At the HISS level, H interstitial near the amorphous ZrO2/amorphous Al2O3 interface (distance to interface 2 = 4.2 Å, in a-ZrO2, CN(O) = 1 at q = +1, CN(Zr) = 2 at q = -2, EF - E_VBM(a-ZrO2) = 0, μ referenced to H2 molecules) (remark: one site in one model; not checked against measurements) shows an E_f (q = +1) of -3.62 eV, an E_f (q = -1) of 4.65 eV and an E_f (q = -2) of 10.17 eV. At the RPBE level, W diffusion along the coincidence interface of Ir(111) with Ti-terminated TiN(111) (matched at 16:13 surface cells, rotated by 13.9°, TiN strained by 0.8% and 0.8%) (remark: the same calculation in r2SCAN missed its lab check; an idealized interface; metastable, as the host can rebuild around the defect) shows a W–V pair migration energy along [-101] (Ir sites) of 2.95 eV and a W–V pair migration energy along [1-21] (Ir sites) of 2.95 eV.